AlGa₂In₂P₅ (space group No. 8)
functional: r²SCAN
a-axis length: 13.18 Å
length of lattice vector b: 3.980 Å
lattice parameter c: 9.772 Å
mass density: 4.090 g cm⁻³
mean distance to the closest neighbouring atom: 2.401 Å
lattice parameter β (conventional cell): 119.2 deg

3C-SiC (space group F-43m), In substituting for Si, 1 in 16
functional: GGA-PBEsol
a-axis length: 4.409 Å
average bond length at the dopant site (4 nearest neighbors): 2.137 Å
per-atom volume change ΔV/V_0: 2.899 %